DFT results

An Er substitutional on Ir in IrN2 [P2_1/c, monoclinic] (on 1 of 12 sublattice sites) was studied in OFR2, where its theoretical gap between filled and empty levels equals 0.000 eV.
Within DFT-PBEsol, BaAgBi [P4/nmm] is found to have a theoretical gap between filled and empty levels of 0.000 eV.
Within r2SCAN+rVV10, Fe(Zn) in Ba₂ZnO₃ [C2/c] (1 of 4 replaced) is found to have a theoretical gap between filled and empty levels of 0.894 eV.
Within DFT-HSE06, Pb₂CdSnS₄ [Pmm2] is found to have a theoretical gap between filled and empty levels of 0.156 eV.